Simulation summary

| Crystal | Functional | Volume [Å^3/atom] |
|---|---|---|
| naquite (iron monosilicide) | PET-OMat-S (machine-learned potential) | 11.0 |